First-principles data

formula, symmetry, case, method, computed bandgap energy [eV]
Na2TiN2, P-3m1, with the lattice vectors of Cu2TiN2, HISS, 1.40